unimolecular gas-phase decomposition of FeF2(CO) to FeF2 + CO; CCSD(T)//ωB97X-D3(BJ) (remark: not checked against measurements); bond dissociation energy D_0: 0.43 eV
polar orthorhombic (space group No. 29) HfO2 co-substituted with La (6.25% of cation sites) and Y (6.25% of cation sites) plus compensating O-site vacancies (3.12% of O sites), zero external stress, one Hf28La2Y2O62 SQS supercell, one domain, index 1 for the long axis and 3 for the polar axis, pointing along P relative to fluorite; DFT (LDA) (remark: not checked against measurements); piezoelectric coefficient e33: -0.92 C/m2; piezoelectric coefficient e31: 0.45 C/m2; piezoelectric coefficient e32: -1.01 C/m2; piezoelectric coefficient e15: 0.15 C/m2; piezoelectric coefficient e24: 1.00 C/m2
pristine Cu(111), reaction Ru(dmbd)(CO)3 → Ru(CO)3* + dmbd* (Ru(dmbd)(CO)3 = tricarbonyl(2,3-dimethylbutadiene)ruthenium) at a full inhibitor layer of ethanol (bound by EtOH → C2H5O* + ½ H2; 4.7 per nm²), less one molecule per cell,, cell footprint 1.48 nm²; r²SCAN+rVV10 (remark: not checked against measurements; the inhibitors move aside, over an unknown barrier); reaction energy to the adsorbed products, relative to the separated reactants: -0.93 eV
monoclinic ZrO2(-111) hydroxylated to 4.5 bridged OH groups/nm², Br atom (bonded to Zr of the surface; accepting 2 H bonds from O) of reacted HBr (split into Br (on Zr) and H (on O)), θ = 0.75 nm⁻²; r²SCAN ΔSCF on r²SCAN+rVV10 geometries (remark: its lab check passed, but had no case like this; other products may be lower); Br 3d5/2 binding energy (referenced to the vacuum level of the adsorbate-free surface, calibrated to one measured line): 73.22 eV
the gas-phase dissociation GaCl2(SMe)⁺ → GaCl(SMe)⁺ + Cl; ωB97M-V//ωB97X-D3(BJ) (remark: not checked against measurements); energy of dissociation at 0 K: 2.20 eV
alpha-quartz silicon(IV) oxide (space group P3221), C interstitial defect; DD-RSH-CAM (remark: a lower state may be missing; the host's gap may be too wide; this method missed its lab check); (+2/0) charge transition level above the VBM: 4.87 eV; (+2/0) charge transition level below the CBM: 6.06 eV; (0/-1) charge transition level above the VBM: 7.79 eV; (0/-1) charge transition level below the CBM: 3.13 eV; (-1/-2) charge transition level above the VBM: 9.17 eV; (-1/-2) charge transition level below the CBM: 1.76 eV
decomposition of surface-bound N2H4 to 2 surface-bound NH2 fragments on the Mo(111) facet; r²SCAN+rVV10//rev-vdW-DF2 (remark: the same calculation in rev-vdW-DF2 missed its lab check); intrinsic activation energy of the surface step, from the adsorbed reactant: 0.33 eV; energy of the activated complex relative to the reactant in the gas phase: -1.28 eV
a-In–Ga–Zn–O with cation ratio In:Ga:Zn = 1:3:6, O atom (neighbours Ga at 1.87 Å (which has 3 O), Ga at 1.96 Å (5 O), Zn at 2.19 Å (4 O), In at 2.32 Å (6 O); 4.8 Å from the defect) at an O vacancy holding one H (charge 0; as H on metal; the missing O was bonded to 1 Ga and 3 Zn; nearest metals Ga at 1.8 Å, Zn at 1.9 Å, Zn at 2.2 Å, Zn at 2.7 Å and Zn at 3.3 Å); LAK on r²SCAN geometries (remark: a learned potential made the glass; this form is never the stable one in HSE06); spin-up minus spin-down s-electron count in the atomic PAW sphere: 0.005 electrons; p contribution to the atom's net spin in its projector augmented-wave (PAW) sphere: 0.053 electrons
H-terminated Si0.5Ge0.5(100)-(2×1) (one H per dimer atom), reaction BuSH → SBu* + H* (by S-H scission, opening one of the surface's Si-Ge bonds; BuSH = butanethiol), supercell area 1.22 nm², p_gas = 10 Pa; transition-state theory on ωB97M-V//r²SCAN+rVV10 (remark: r2SCAN+rVV10 missed its lab check on sticking probabilities; a higher saddle may lie on the way; one random arrangement of the alloy; the product can fall back, so it assumes a further step that takes 1 s; the saddle covers only part of the step); log10 of the site-normalised net rate (s⁻¹) at 150 °C, parallel reactions not considered: -11.4; log10 of the site-normalised net rate (s⁻¹) at 250 °C, parallel reactions not considered: -9.4; log10 of the site-normalised net rate (s⁻¹) at 350 °C, parallel reactions not considered: -8.1; log10 of the site-normalised net rate (s⁻¹) at 450 °C, parallel reactions not considered: -8.3
Hf(OiPr)4 adsorbed on bare W(110), adsorbed as the whole molecule, 0.67 per square nanometre; vdW-DF2 (remark: the same calculation in r2SCAN+rVV10 missed its lab check; counts from the monomer, though the vapour can be largely dimers); energy of adsorption, negative when adsorption is favorable: -2.20 eV
surface reaction AlF2_ads → AlF_ads + F_ads on single-crystal Ru(0001); harmonic transition-state theory on rev-vdW-DF2 (remark: this method missed its lab check on barriers); log10(k1/s⁻¹), forward step, T = 200 °C: 2.8; log10(k1/s⁻¹), forward step, T = 300 °C: 4.6; log10(k1/s⁻¹), forward step, T = 400 °C: 5.8; lg(k_rev/s⁻¹) at 300 °C, site-normalised, unit coverages: 11.0
a-In–Ga–Zn–O with cation ratio In:Ga:Zn = 4:2:3, O atom (bonded to 3 In and 1 Ga; 3.06 Å from the defect) at an O vacancy (charge 0; the missing O was bonded to 2 In and 1 Ga; nearest metals Ga at 1.6 Å, In at 1.8 Å, In at 1.9 Å, In at 3.1 Å and Ga at 3.3 Å); HSE06 on r²SCAN geometries (remark: such values missed their lab check; a learned potential made the glass); electric quadrupole coupling constant C_Q of the O-17 nucleus: -3.09 MHz
gaseous ReO2F2, name: difluorodioxorhenium; r²SCAN-D4//ωB97X-D3(BJ) (remark: not checked against measurements); vertical ionization energy: 9.93 eV; adiabatic ionization energy: 9.10 eV; vertical EA: 1.74 eV; adiabatic electron affinity Eea: 2.45 eV; VDE (anion): 3.21 eV
CHCO* → CH* + CO* on Co(0001); r²SCAN+rVV10//rev-vdW-DF2 (remark: not checked against measurements); ΔEr (each adsorbed species calculated separately): -0.01 eV
clean Si(001)-2×1, band of the wag of PH2 bonded to Si (one mode per cell) at the reacting site after the step PH3(g) → PH2* + H* (at the two atoms of one dimer (bare Si and bare C)), 2.4 nm² cell; rev-vdW-DF2 (remark: the product may have lower forms); band position (harmonic approximation): 625 cm^-1
PF3-covered Ni-terminated δ-Ni2Si(100), indexed with b < a < c, 1.05 nm² of surface per periodic cell; r²SCAN+rVV10//rev-vdW-DF2 (remark: not checked against measurements); mean adsorption energy (per adsorbate, negative for favorable adsorption) at a surface density of 1.0 nm⁻²: -1.98 eV; mean adsorption energy (per adsorbate, negative for favorable adsorption) at a surface density of 1.9 nm⁻²: -1.99 eV; mean adsorption energy (per adsorbate, negative for favorable adsorption) at a surface density of 2.9 nm⁻²: -2.00 eV; mean adsorption energy (per adsorbate, negative for favorable adsorption) at a surface density of 3.8 nm⁻²: -1.95 eV; mean adsorption energy (per adsorbate, negative for favorable adsorption) at a surface density of 4.8 nm⁻²: -1.83 eV; mean adsorption energy (per adsorbate, negative for favorable adsorption) at a surface density of 5.7 nm⁻²: -1.70 eV
substitutional Cu at the Al site 4.2 Å below the Al/Ru-terminated RuAl(110) surface; rev-vdW-DF2; signed vertical distance of Cu above the clean slab's top atoms: -4.23 angstrom; off-centre displacement of the copper atom: 0.01 angstrom; shortest d(Cu–Ru): 2.57 angstrom; shortest d(Cu–Al): 2.98 angstrom; Bader charge of the copper atom: 0.04 e; maximum host-atom displacement Δr_max: 0.02 angstrom
Al2O3 on (0001) Al0.25Ga0.75N, Al atom (bonded to 1 F at 1.69 Å, 2 O at 1.74 to 1.81 Å and 1 N at 1.82 Å; bonded to the added F; 0.7 Å into the amorphous Al2O3 from the interface at the N face (000-1) of Al0.25Ga0.75N) at an O vacancy with added 2 F (charge 0; 1.2 Å into the amorphous Al2O3 from the interface at the N face (000-1) of Al0.25Ga0.75N) in a stack; DFT-HSE06 (remark: one small model of the interface; the glass has partly ordered); Al IAO charge (ground state): 1.31 e
aqueous reaction CH3COOH + Ga(OH)2(AsH2)(H2O) → Ga(OH)2(OC(O)(CH3))(H2O) + AsH3, 1 mol dm⁻³ in pure water, undissociated forms, no explicit solvent; LC-ωPBE-D3(BJ)/SMD//B3LYP-D4 (remark: checked against only a few measurements); ΔG at 25 °C: -19.4 kJ mol⁻¹
Y,F-codoped polar orthorhombic Hf0.5Zr0.5O2 (Pca2₁) with Y on 6.25% of cation sites and F on 3.12% of anion sites, fully relaxed, single Hf15Zr15Y2O62F2 SQS; r²SCAN+rVV10; CN_eff(O): 3.4; mean O bond length: 2.141 angstrom; CN_eff(F): 3.0; mean F bond length: 2.212 angstrom
TaSi2 (space group P6222), Mn on Si's site, rich limits set by the pure elements or spontaneous vacancies, ignoring other compounds; optB86b-vdW on r²SCAN geometries (remark: not checked against measurements); heat of solution of bulk manganese at the Ta-rich limit: 0.45 eV; heat of solution of bulk manganese at the Si-rich limit: 1.13 eV
4H-carborundum, B replacing Si next to B replacing Si, lowest formation energy configuration for each q; DFT-HSE06 (remark: not checked against measurements); (0/-1) charge transition level above the VBM at -1.5% hydrostatic volume change: 0.981 eV; (0/-1) charge transition level above the VBM at +1.5% hydrostatic volume change: 1.004 eV; thermodynamic transition level ε(0/-1) relative to the valence band maximum under -2% biaxial strain in the (001) plane: 0.908 eV; thermodynamic transition level ε(0/-1) relative to the valence band maximum under +2% biaxial strain in the (001) plane: 0.892 eV; (0/-1) charge transition level above the VBM at -1% strain under uniaxial stress along [100], most favorable defect orientation: 0.928 eV; (0/-1) charge transition level above the VBM at +1% strain under uniaxial stress along [100], most favorable defect orientation: 0.993 eV
a-In–Ga–Zn–O with cation ratio In:Ga:Zn = 1:2:1, O atom (bonded to 1 In and 2 Ga at 1.82 to 2.16 Å), pristine, quenched model 1; HSE06 on r²SCAN geometries (remark: such values missed their lab check; a learned potential made the glass); electric quadrupole coupling constant C_Q of the O-17 nucleus: 6.11 MHz
an interstitial O2 molecule in amorphous In-Ga-Zn oxide (In:Ga:Zn = 10:1:1), at a site beside a void where it rests at charge 0 as a triplet O2 molecule, with O bonded to Zn at 2.32 Å, and O bonded to no metal, Fermi level at the conduction band minimum, against O2 gas; DFT-r2SCAN (remark: a learned potential made the glass; not checked against measurements, and a related check on crystals missed; without dispersion; one site in one model; in a larger cell the conduction band may take its electrons); energy of formation for charge state -2: 0.18 eV
Nb,N-codoped polar orthorhombic HfO2 (Pca2₁) with Nb on 3.12% of cation sites and N on 1.56% of anion sites, stress-free, single Hf31NbO63N special quasirandom structure, collective polarization reversal through the nonpolar tetragonal intermediate; DFT-PBEsol (remark: the same calculation in r2SCAN+rVV10 missed its lab check; real films switch at far lower fields); forward-switching intrinsic Ec, from the steepest gradient of the energy–polarization path: 20.2 MV/cm; Ec (intrinsic, max. path slope, backward): 20.8 MV/cm
solid Ir2(C14H18)(CO)4 (C14H18 has SMILES CC1=C(C)C2=C(C)C(C)=C(C)C2=C1C), molecular crystal, space group P21/c, 4 formula units per primitive cell; r²SCAN+rVV10//rev-vdW-DF2 (remark: the same calculation in rev-vdW-DF2 missed its lab check on differences between like compounds); static sublimation energy without vibrational contributions: 140.6 kJ mol⁻¹; subl. enthalpy (298 K, ΔE_static − 2RT approximation): 135.6 kJ mol⁻¹
aqueous half-reaction [Cu(C7H3NO4)(H2O)2] + e⁻ ⇌ [Cu(C7H3NO4)(H2O)]⁻ + H2O, ligand, in any protonation state: dipicolinate; ωB97M-V/C-PCM//B3LYP-D4 with no outer waters and a literature proton hydration energy (remark: the same calculation in ωB97M-V/SMD missed its lab check); standard reduction potential E° versus the standard hydrogen electrode: 0.04 V
Cl segregated to the coincidence interface between Ir(111) and Ti(0001), areal solute density 1/1.02 nm⁻², commensurate 16:13 surface cells, θ = 13.9°, ε(Ti) = 2.7%, 2.7%; RPBE (remark: the same calculation in r2SCAN missed its lab check; an idealized interface, with no sites tried inside the Ti; the interface's composition is only metastable; a lower structure may exist; a lower, rearranged form isn't counted; the conductor would break within itself first); free-surface minus interface segregation energy per solute atom (Rice-Wang, negative = embrittling), with the solute on the Ir fracture surface: -4.01 eV
H interstitial in 1:3:2 (In:Ga:Zn) amorphous In-Ga-Zn oxide, sample #3 (168 atoms), Fermi level at the CBM, relative to ½H2; DD-PBE0 (remark: a learned potential made the glass; the activation energy is too high, to judge by measurements); E_form,min + E_mig (long-range), charge +1: 1.31 eV
InGaZnO4 (amorphous, 6.9 surface OH per nm²), surface O atom (bonded to 2 Zn, and to Zr of the adsorbate; accepting an H bond from O; 1.7 Å below the adsorbate-free surface's top heavy atom) beside intact adsorbed ZrCl4, θ = 0.86 nm⁻²; r²SCAN ΔSCF on r²SCAN+rVV10 geometries (remark: its lab check passed, but had no case like this; one small patch, and a learned potential made the glass; the surface is metastable, as it has a lower form; a bond of the surface opens); O 1s binding energy (referenced to the vacuum level of the adsorbate-free surface, calibrated to one measured line): 534.58 eV; ΔEB(O 1s) relative to the substrate line: 0.04 eV; O 1s core-level shift excluding final-state screening, relative to the same line of the substrate: -0.07 eV; final-state (screening) contribution to the O 1s binding energy shift from the substrate line: 0.11 eV
thermal ALD of CoAl on Al/Co-terminated CoAl(110) from CoCp2, then Al(CH3)2Cl, then H2, doses: 10 Pa for 2 s then 100 Pa for 10 s then 100 Pa for 10 s, with 5 s purges; a mean-field microkinetic model on optB88-vdW//rev-vdW-DF2 (worse than guessing on published processes) (remark: this model missed its lab check; the model has no sink for the precursor's carbon, so any that stays limits growth; self-limited growth, with solid C favoured; the cycles swing, perhaps falsely, and their mean is taken); net growth per cycle (GPC) of Al at 400 °C: 0.54 atoms/nm²; net growth per cycle (GPC) of Co at 400 °C: 0.49 atoms/nm²
aqueous oxidation of the Si-H bond of Si(OSiH3)3-H (a cluster model of silicon's native oxide) by H2O2 with HF, +3 explicit H2O, [preassociated etchant] = 1 M, stepwise oxidation; ωB97M-V/SMD//B3LYP-D4 (remark: this method missed its lab check); reactant-complex free energy at 25 °C, referenced to the free reactants: 36.9 kJ mol⁻¹; Gibbs free energy of the intermediate (adduct) relative to the separated reactants at 25 °C: 82.9 kJ mol⁻¹; free energy of the second transition state (H–O bond forming, Si–H and O–O bonds breaking, hydrogen transfer) with respect to the isolated reactants at 25 °C: 129.5 kJ mol⁻¹; free energy of the product complex with respect to the isolated reactants at 25 °C: -423.9 kJ mol⁻¹